Computed values

- MnVNbZr (P4/mmm), superlattice with 1/1 periodicity: r2SCAN E_form 0.1 eV/atom
- WSiO₄ (I4₁md): RPA@r2SCAN E_form -2.2 eV/atom
- HfTiCo2Pd2In2 (P4mm), 1 + 1 superlattice: r2SCAN (remark: doubtful: it includes the strain energy of another functional's geometry) E_form -0.5 eV/atom
- CsKAu2Cl8 (C2), 1 + 1 superlattice: PBEsol E_form -1.0 eV/atom
- UAsSe (P4/nmm): SevenNet-0 (machine-learned potential) E_form -1.0 eV/atom
- VSi2 (I4/mmm): PBEsol E_form -0.5 eV/atom [experiment: VSi2 (P6222): formation enthalpy = -122 kJ/mol (298 K, Knudsen effusion mass spectrometry)]
- rhombohedral Ni₃C: r2SCAN+rVV10 (remark: doubtful: it includes the strain energy of another functional's geometry) E_form 0.0 eV/atom [experiment: Ni3C (hexagonal, R-3c): formation enthalpy = 36 kJ/mol (298 K)]
- LaAsTe (Pnma): PBEsol E_form -1.3 eV/atom
- Ag2CuNiIn4 (P-6m2), 1 + 1 superlattice: WC E_form 0.1 eV/atom
- Ga₃LiCa (I-4m2): rev-vdW-DF2 (remark: doubtful: it includes the strain energy of another functional's geometry) E_form -0.4 eV/atom
- Cu₂Nb (Fd-3m): LDA (remark: doubtful: it includes the strain energy of another functional's geometry) E_form 0.1 eV/atom
- ordered Hf₀.₅Ti₀.₅Se₀.₅Te₁.₅ (Pm): LDA (remark: doubtful: it includes the strain energy of another functional's geometry) E_form -0.9 eV/atom